Calculated properties

intermediate species in Hf–O bond rupture via HF attack on Hf(OH)3-OHf(OH)3 (a molecular model of HfO2) in aqueous medium, 6 further explicit waters, etchant at 1 mol/L, a path on which the metal first binds the new group; at this point: with the bond whole and a new group other than water on the metal by ωB97M-V/SMD//B3LYP-D4 => Hf-O Wiberg bond order (bond to the leaving group) 0.48, intrinsic atomic orbital charge on the central Hf 1.78 e, intrinsic atomic orbital charge on the leaving O -0.81 e, Hf-F Wiberg bond order (new bond) 0.67